Calculations on a Hf_Y-N_O pair in cubic Y₂O₃ (Ia-3, #206) (charge +1, spin 1/2, on the Y site with 6 O at a mean 2.28 Å, about C1 symmetry, nucleus: O with 4 Y at 2.21 to 2.34 Å, 4.66 Å from the atom with the most spin) with hybrid DFT (HSE06) yield a ¹⁷O HFC principal value Aii (lowest in magnitude) of -2.78 MHz, an oxygen-17 hyperfine interaction tensor eigenvalue with the middle absolute value of -2.82 MHz, a largest-magnitude principal value of the ¹⁷O hyperfine tensor of -9.27 MHz and a core contribution to the ¹⁷O Fermi contact term of 1.74 MHz.